Relaxed structures from a DFT study of Be on Al's site at the Al core of the 30° Shockley partial in AlAs (F-43m)

They can include metastable forms and reference structures, such as a clean host or a free molecule. Learned potentials proposed many of the starting structures, and made any amorphous part.

The defect in the dipole's cell (Al287As288Be, net moment 1 μB), relaxed in r2SCAN:
576
Lattice="21.4726 -19.6914 0.9582 20.3661 19.6914 -0.876 0 0 16.0645" pbc="T T T"
As 12.512 9.415 -0.375
Al 14.845 10.235 -0.261
Al 28.774 10.238 -0.312
As 17.217 6.141 -0.205
As 24.188 6.134 -0.167
Al 19.54 6.953 -0.169
Al 26.496 6.957 -0.216
As 19.514 9.411 -0.187
As 26.467 9.409 -0.227
Al 21.835 10.227 -0.179
As 14.868 12.705 -0.245
Al 17.204 13.514 -0.164
Al 24.154 13.506 -0.174
As 21.948 2.856 -0.084
Al 17.283 3.683 -0.136
Al 24.253 3.678 -0.101
As 21.837 12.686 -0.148
As 17.262 15.976 -0.085
As 24.179 15.964 -0.1
Al 19.598 16.808 -0.053
Al 15.218 0.407 0.034
Al 22.082 0.4 0.038
As 12.965 -0.451 0.095
Al 26.901 -2.869 0.24
Al 12.999 -2.911 0.272
As 29.339 -6.958 0.39
As 31.688 -3.607 0.389
Al 10.745 -6.284 0.465
Al 31.666 -6.094 0.481
As 10.759 -3.874 0.472
As 8.406 -7.014 0.596
Al 6.119 -2.887 0.719
Al 34.039 -2.816 0.812
As 6.175 -0.418 0.878
As 41.227 -0.417 1.045
Al 3.927 0.435 0.957
Al 38.926 0.416 1.089
As 34.185 -0.365 1.175
As 4.235 2.883 1.206
Al 6.601 3.672 1.28
As 6.654 6.139 1.376
Al 34.535 3.754 1.465
As 34.585 6.2 1.508
As 32.227 3.023 1.637
Al 9 6.926 1.552
Al 11.344 10.258 1.611
As 11.436 2.81 1.663
As 13.705 6.134 1.708
Al 29.955 7.008 1.663
As 29.942 9.451 1.679
Al 13.757 3.67 1.783
As 20.709 6.135 1.848
As 27.663 6.147 1.784
Al 16.035 6.953 1.788
Al 23.025 6.951 1.841
As 16.019 9.417 1.759
As 22.994 9.408 1.827
Al 18.348 10.23 1.817
Al 25.309 10.226 1.789
As 18.362 12.692 1.846
As 25.301 12.679 1.819
As 9.569 -0.608 1.858
As 18.462 2.862 1.895
As 25.421 2.859 1.912
Al 20.777 3.678 1.913
Al 27.718 3.69 1.851
Al 20.687 13.512 1.868
As 20.735 15.973 1.947
Al 23.059 16.807 1.931
As 30.07 -0.434 1.967
Al 11.76 0.384 2.048
Al 25.561 0.404 2.036
As 16.321 -0.415 2.087
As 23.261 -0.423 2.056
Al 18.619 0.409 2.053
As 18.745 -16.817 2.191
Al 21.066 -15.987 2.161
As 21.139 -13.527 2.242
As 21.082 -3.692 2.184
Al 16.438 -2.871 2.204
Al 23.396 -2.877 2.192
Al 16.527 -12.685 2.303
Al 23.465 -12.709 2.255
As 16.532 -10.232 2.329
As 23.489 -10.248 2.283
Al 18.846 -9.419 2.284
Al 25.818 -9.437 2.329
As 18.825 -6.963 2.267
As 25.81 -6.975 2.301
Al 14.183 -6.16 2.343
Al 21.14 -6.149 2.252
As 14.142 -3.705 2.292
As 28.095 -3.696 2.284
Al 30.415 -2.84 2.322
Al 32.203 0.67 2.294
Al 28.137 -6.156 2.373
Al 9.564 -2.988 2.427
As 30.494 -10.283 2.469
Al 11.897 -9.448 2.46
As 11.886 -7.007 2.487
As 32.837 -6.95 2.518
Al 7.246 -6.2 2.619
Al 35.18 -6.161 2.717
As 7.255 -3.754 2.683
As 35.236 -3.696 2.795
Al 7.517 0.393 2.815
Al 37.59 -2.886 2.893
As 2.819 -0.42 2.962
Al 0.533 0.421 3.007
As 37.803 -0.429 3.091
Al 35.51 0.383 3.161
As 7.811 2.823 3.282
As 35.662 2.86 3.427
Al 33.434 7.007 3.535
Al 10.184 3.584 3.604
As 10.179 6.073 3.589
As 12.512 9.413 3.641
Al 31.142 3.83 3.682
As 31.106 6.259 3.669
Al 12.508 6.933 3.693
Al 28.782 10.248 3.704
As 14.95 2.855 3.829
As 28.891 2.863 3.848
As 17.212 6.137 3.812
As 24.194 6.137 3.849
Al 19.537 6.952 3.848
Al 26.502 6.964 3.795
As 19.514 9.412 3.829
As 26.473 9.418 3.788
Al 14.846 10.228 3.758
Al 21.836 10.231 3.837
As 14.869 12.695 3.776
Al 24.163 13.514 3.842
As 21.953 2.859 3.932
Al 17.275 3.677 3.883
Al 24.258 3.68 3.912
As 21.843 12.692 3.868
Al 17.203 13.508 3.857
As 17.259 15.969 3.942
As 24.207 15.976 3.916
Al 29 0.39 4.014
Al 19.592 16.803 3.97
As 19.804 -0.417 4.062
As 26.702 -0.423 4.078
Al 15.11 0.403 4.067
Al 22.103 0.404 4.055
As 22.215 -16.81 4.16
Al 17.599 -15.988 4.215
Al 24.551 -15.986 4.177
As 17.61 -3.693 4.212
As 24.577 -3.699 4.221
Al 19.915 -2.872 4.183
As 12.794 -0.431 4.156
As 17.67 -13.526 4.293
As 24.625 -13.524 4.264
Al 19.986 -12.703 4.258
Al 26.963 -12.716 4.332
As 20.003 -10.243 4.289
As 26.995 -10.247 4.349
Al 15.377 -9.42 4.348
Al 22.324 -9.427 4.288
As 15.356 -6.97 4.338
As 22.308 -6.967 4.268
Al 24.632 -6.157 4.295
Al 17.664 -6.148 4.276
Al 12.964 -2.885 4.291
Al 26.896 -2.874 4.258
As 13.072 -10.247 4.44
As 29.344 -6.953 4.403
As 31.704 -3.593 4.391
Al 29.331 -9.434 4.454
Al 10.704 -6.16 4.487
Al 31.672 -6.087 4.492
As 10.664 -3.691 4.497
As 8.402 -6.995 4.613
Al 6.166 -2.894 4.733
Al 34.083 -2.86 4.807
As 6.363 -0.428 4.848
Al 32.287 0.674 4.893
Al 4.048 0.413 4.952
As 41.219 -0.424 5.08
Al 38.935 0.417 5.129
As 34.426 -0.445 5.209
As 4.253 2.872 5.215
Al 6.611 3.668 5.282
As 6.659 6.137 5.383
Al 34.575 3.77 5.456
As 34.6 6.211 5.521
Al 9.003 6.925 5.564
Al 11.344 10.257 5.625
As 11.402 2.791 5.692
As 32.29 3.003 5.663
As 13.696 6.119 5.727
Al 29.95 7.022 5.691
As 29.941 9.461 5.703
Al 13.739 3.65 5.806
Al 27.717 3.692 5.836
As 27.662 6.15 5.798
Al 16.028 6.945 5.806
As 16.016 9.41 5.779
As 22.993 9.407 5.842
Al 18.346 10.226 5.834
Al 25.308 10.223 5.805
As 25.298 12.675 5.838
As 18.466 2.864 5.909
As 25.422 2.86 5.927
Al 20.779 3.679 5.926
As 20.71 6.136 5.862
Al 23.026 6.951 5.855
As 18.363 12.688 5.865
Al 20.688 13.511 5.884
Al 23.062 16.81 5.942
As 30.302 -0.357 6.025
Al 18.63 0.409 6.047
As 20.738 15.972 5.963
As 16.337 -0.419 6.059
As 23.257 -0.422 6.088
Al 25.555 0.405 6.069
As 18.747 -16.813 6.206
Al 21.068 -15.983 6.178
As 21.083 -3.69 6.206
Al 16.439 -2.874 6.209
Al 23.398 -2.877 6.212
Al 11.633 0.371 6.193
As 21.141 -13.522 6.259
Al 16.541 -12.678 6.315
Al 23.466 -12.701 6.272
As 16.537 -10.226 6.349
As 23.493 -10.239 6.299
Al 18.851 -9.415 6.302
Al 25.823 -9.428 6.346
As 18.826 -6.959 6.288
As 25.822 -6.963 6.317
Al 14.187 -6.163 6.348
Al 21.142 -6.147 6.271
As 14.143 -3.71 6.284
As 28.126 -3.672 6.293
Al 30.45 -2.802 6.327
Al 11.898 -9.448 6.45
Al 28.151 -6.14 6.385
As 30.495 -10.284 6.484
As 11.888 -7.009 6.451
As 32.836 -6.951 6.532
Al 7.243 -6.209 6.646
Al 9.547 -2.986 6.601
Al 35.182 -6.176 6.741
As 7.24 -3.766 6.726
As 35.237 -3.712 6.824
Al 37.589 -2.889 6.92
As 2.843 -0.414 6.938
Al 0.551 0.42 7.009
Al 7.382 0.419 6.958
As 9.561 -0.597 7.138
As 37.809 -0.43 7.142
Al 35.544 0.448 7.193
As 7.778 2.848 7.309
As 35.684 2.897 7.442
Al 33.438 7.015 7.544
Al 10.167 3.592 7.63
As 10.173 6.078 7.607
Al 31.122 3.784 7.659
As 31.121 6.222 7.679
Al 12.505 6.935 7.709
As 12.511 9.414 7.657
Al 28.774 10.238 7.728
As 14.965 2.856 7.842
As 17.216 6.142 7.828
Al 26.497 6.957 7.81
As 19.513 9.412 7.846
As 26.467 9.409 7.804
Al 14.846 10.228 7.778
As 14.87 12.696 7.803
As 21.949 2.857 7.948
As 28.868 2.891 7.861
Al 17.281 3.684 7.896
Al 24.255 3.679 7.926
As 24.189 6.135 7.866
Al 19.539 6.953 7.863
Al 21.834 10.228 7.853
As 21.837 12.686 7.885
Al 17.205 13.508 7.876
Al 24.154 13.507 7.858
As 24.179 15.964 7.934
Al 29.055 0.446 7.983
As 17.264 15.971 7.965
Al 19.601 16.805 7.99
As 12.963 -0.451 8.126
As 19.78 -0.414 8.085
As 26.765 -0.416 8.081
Al 15.215 0.408 8.065
Al 22.087 0.402 8.078
As 22.22 -16.81 8.175
Al 17.629 -15.976 8.238
Al 24.558 -15.987 8.187
As 17.598 -3.688 8.229
As 24.593 -3.689 8.236
Al 19.907 -2.869 8.2
As 17.678 -13.517 8.311
As 24.627 -13.525 8.275
Al 19.994 -12.697 8.277
Al 26.966 -12.724 8.345
As 20.009 -10.238 8.306
Al 22.33 -9.422 8.305
As 22.317 -6.962 8.284
Al 17.656 -6.144 8.294
Al 24.64 -6.15 8.31
Al 12.998 -2.911 8.304
Al 26.917 -2.872 8.269
As 26.995 -10.253 8.364
Al 15.371 -9.417 8.364
As 15.345 -6.964 8.357
As 29.34 -6.957 8.419
As 31.687 -3.609 8.408
As 13.057 -10.23 8.455
Al 29.329 -9.438 8.469
Al 10.745 -6.283 8.498
Al 31.668 -6.104 8.511
As 10.758 -3.873 8.504
As 8.406 -7.014 8.633
Al 6.119 -2.887 8.752
Al 34.05 -2.893 8.82
As 6.175 -0.418 8.913
Al 3.927 0.435 8.995
As 41.244 -0.421 9.103
As 34.327 -0.429 9.153
Al 38.951 0.418 9.165
As 4.233 2.884 9.24
Al 6.6 3.672 9.313
As 6.653 6.139 9.409
Al 34.602 3.771 9.48
As 34.593 6.21 9.534
Al 32.263 0.664 9.603
Al 9 6.926 9.585
Al 11.344 10.256 9.643
As 11.435 2.811 9.694
As 32.275 3.043 9.688
As 13.705 6.134 9.741
Al 29.96 6.997 9.709
As 29.945 9.441 9.719
Al 13.756 3.67 9.815
As 27.662 6.153 9.815
Al 16.034 6.952 9.823
As 16.02 9.415 9.798
Al 25.307 10.225 9.82
As 9.569 -0.607 9.889
As 18.46 2.863 9.926
As 25.419 2.859 9.941
Al 20.775 3.679 9.942
Al 27.707 3.701 9.87
As 20.708 6.136 9.879
Al 23.023 6.953 9.872
As 22.993 9.408 9.858
Al 18.348 10.228 9.852
As 18.363 12.69 9.884
As 25.301 12.678 9.85
Al 20.688 13.51 9.904
As 20.737 15.97 9.986
Al 23.06 16.806 9.967
As 16.317 -0.416 10.118
As 23.283 -0.419 10.092
As 30.186 -0.406 10.085
Al 11.76 0.384 10.08
Al 18.614 0.409 10.084
Al 25.589 0.407 10.077
As 18.755 -16.813 10.233
Al 21.077 -15.984 10.199
As 21.089 -3.688 10.216
Al 16.437 -2.872 10.236
Al 23.405 -2.874 10.225
As 21.143 -13.523 10.277
Al 16.541 -12.68 10.332
Al 23.47 -12.705 10.288
As 23.494 -10.242 10.316
Al 18.851 -9.415 10.316
As 18.828 -6.96 10.299
As 25.819 -6.965 10.334
Al 21.144 -6.145 10.285
As 14.141 -3.706 10.325
As 28.117 -3.678 10.317
As 16.536 -10.229 10.361
Al 25.823 -9.43 10.362
Al 14.183 -6.162 10.376
Al 28.148 -6.148 10.405
Al 30.455 -2.865 10.374
As 30.493 -10.283 10.502
Al 11.898 -9.451 10.492
As 11.886 -7.009 10.52
Al 9.565 -2.987 10.459
As 32.834 -6.952 10.553
Al 7.245 -6.198 10.653
As 7.255 -3.753 10.716
Al 35.174 -6.158 10.759
Al 7.519 0.394 10.847
As 35.216 -3.686 10.85
Al 37.574 -2.887 10.933
As 2.823 -0.421 11.004
As 37.737 -0.421 11.14
Al 0.538 0.42 11.059
Al 35.454 0.448 11.251
As 7.812 2.824 11.314
As 35.668 2.899 11.476
Al 10.185 3.585 11.637
As 10.18 6.074 11.621
Al 33.438 6.995 11.572
As 31.122 6.204 11.703
Al 12.508 6.934 11.726
As 12.511 9.414 11.674
Al 28.781 10.248 11.737
Al 31.115 3.766 11.765
As 17.213 6.135 11.845
Al 26.497 6.967 11.827
As 26.472 9.419 11.818
Al 14.844 10.234 11.794
As 14.864 12.705 11.817
As 14.949 2.855 11.861
As 28.853 2.886 11.883
Al 17.275 3.675 11.915
Al 24.251 3.683 11.941
As 24.19 6.139 11.879
Al 19.537 6.95 11.881
As 19.515 9.41 11.862
Al 21.836 10.229 11.87
As 21.846 12.689 11.901
Al 17.2 13.512 11.891
Al 24.164 13.513 11.874
As 24.211 15.974 11.949
As 21.949 2.858 11.96
As 17.25 15.975 11.978
Al 19.586 16.803 12.004
As 19.801 -0.418 12.089
As 26.757 -0.416 12.111
Al 15.107 0.403 12.099
Al 22.098 0.404 12.078
Al 29.048 0.448 12.12
As 22.217 -16.81 12.2
Al 24.553 -15.985 12.213
As 17.609 -3.695 12.243
Al 19.914 -2.873 12.214
As 12.793 -0.432 12.188
Al 17.617 -15.978 12.258
As 17.671 -13.519 12.329
As 24.625 -13.524 12.299
Al 19.989 -12.699 12.293
As 20.005 -10.239 12.322
Al 22.327 -9.423 12.321
As 22.313 -6.963 12.301
Al 17.662 -6.15 12.308
Al 24.638 -6.151 12.329
As 24.59 -3.69 12.254
Al 12.963 -2.885 12.323
Al 26.914 -2.871 12.299
Al 26.962 -12.716 12.365
As 26.993 -10.248 12.382
Al 15.375 -9.426 12.381
As 15.354 -6.975 12.37
As 29.338 -6.957 12.438
As 31.686 -3.615 12.445
As 13.068 -10.258 12.471
Al 29.328 -9.436 12.488
Al 10.704 -6.161 12.519
Al 31.666 -6.103 12.533
As 10.664 -3.692 12.53
As 8.401 -6.996 12.645
Al 6.168 -2.894 12.765
Al 34.03 -2.809 12.846
As 6.369 -0.428 12.881
Al 4.056 0.413 12.987
As 41.184 -0.422 13.116
As 34.126 -0.344 13.165
Al 38.889 0.417 13.177
As 4.257 2.872 13.249
Al 6.614 3.669 13.315
As 6.66 6.137 13.415
Al 34.531 3.749 13.514
As 34.581 6.193 13.562
Al 9.004 6.926 13.596
Be 32.235 0.686 13.664
As 11.403 2.791 13.724
As 32.266 2.879 13.703
Al 29.955 7.007 13.721
As 29.942 9.449 13.727
Al 11.345 10.259 13.66
Al 13.739 3.65 13.838
As 13.696 6.12 13.76
As 27.657 6.158 13.829
Al 16.028 6.945 13.838
As 16.017 9.41 13.81
Al 25.307 10.222 13.838
As 18.466 2.862 13.94
Al 27.693 3.706 13.892
As 20.71 6.134 13.895
Al 23.025 6.95 13.888
As 22.993 9.406 13.874
Al 18.347 10.226 13.866
As 18.364 12.689 13.894
As 25.299 12.674 13.871
Al 20.689 13.51 13.915
As 25.405 2.858 13.954
Al 20.779 3.678 13.959
As 20.74 15.971 13.991
Al 23.063 16.81 13.972
As 16.335 -0.421 14.089
As 23.248 -0.425 14.105
As 30.334 -0.338 14.097
Al 18.628 0.408 14.076
Al 25.544 0.403 14.086
Al 21.064 -15.984 14.216
As 21.081 -3.693 14.236
Al 16.438 -2.876 14.24
Al 23.396 -2.879 14.242
Al 11.634 0.371 14.227
As 18.741 -16.816 14.251
As 21.138 -13.523 14.294
Al 23.464 -12.701 14.305
As 23.493 -10.239 14.332
Al 18.844 -9.421 14.335
As 18.823 -6.964 14.319
Al 21.139 -6.15 14.303
As 14.142 -3.712 14.315
As 28.129 -3.665 14.336
Al 16.527 -12.69 14.354
As 16.53 -10.236 14.382
Al 25.823 -9.427 14.38
As 25.823 -6.96 14.351
Al 14.186 -6.166 14.38
Al 28.152 -6.136 14.424
Al 30.453 -2.792 14.388
As 30.496 -10.283 14.517
Al 11.897 -9.454 14.483
As 11.887 -7.013 14.482
As 32.834 -6.951 14.57
Al 9.548 -2.986 14.634
Al 7.243 -6.207 14.677
Al 35.169 -6.139 14.77
As 7.241 -3.765 14.758
As 35.205 -3.664 14.856
Al 37.563 -2.873 14.948
As 2.841 -0.415 14.964
Al 0.548 0.419 15.03
Al 7.386 0.419 14.991
As 9.563 -0.598 15.173
As 37.682 -0.409 15.156
Al 35.369 0.446 15.226
As 7.781 2.849 15.342
As 35.648 2.891 15.491
As 10.174 6.079 15.64
Al 33.424 7.008 15.587
Al 10.168 3.592 15.663
Al 31.112 3.757 15.692
As 31.113 6.205 15.704
Al 12.506 6.936 15.742
As 14.966 2.856 15.875
As 28.845 2.886 15.889
Al 29.002 0.435 16.003
As 19.776 -0.416 16.112
As 26.715 -0.418 16.096
As 22.221 -16.812 16.207
Al 24.558 -15.987 16.219
Al 19.904 -2.872 16.231
Al 17.596 -15.984 16.273
As 17.666 -13.524 16.346
As 24.627 -13.526 16.307
Al 19.984 -12.703 16.31
As 20.003 -10.243 16.338
Al 22.324 -9.427 16.337
As 22.311 -6.967 16.316
Al 24.633 -6.154 16.343
Al 17.654 -6.147 16.326
As 17.596 -3.69 16.261
As 24.582 -3.695 16.268
Al 26.966 -12.725 16.377
As 26.995 -10.254 16.397
Al 15.366 -9.421 16.398
As 15.343 -6.967 16.389
As 13.053 -10.235 16.489
Al 29.329 -9.437 16.502
